Calculated properties

rock salt Zn0.67Mg0.33O with Ti on 2.08% of the cation sites and compensating vacancies on 2.08% of the cation sites, stress-free, one quasi-random Zn30Mg16TiO48 cell by HSE06 on r²SCAN+rVV10 geometries (remark: not checked against measurements) → VBM relative to wurtzite, aligned at the anions 0.04 eV, CBM relative to wurtzite CBM (aligned at the anions) 0.59 eV
aqueous cleavage of the Si-O bond of SiF2-O in the ring SiF2O(SiH2O) (a cluster model of strained SiO2) by water, associative mechanism, in pure water, 3 extra water molecules treated explicitly by ωB97M-V/C-PCM//B3LYP-D4 (remark: this method missed its lab check) → Gibbs free energy of the reactant complex relative to the separated reactants at 25 °C 30.0 kJ/mol, ΔG(INT1, adduct) at 25 °C relative to separated reactants -25.0 kJ/mol, Gibbs free energy of the second intermediate (adduct) relative to the separated reactants at 25 °C -29.4 kJ/mol, Gibbs free energy of the product complex relative to the separated reactants at 25 °C -109.5 kJ/mol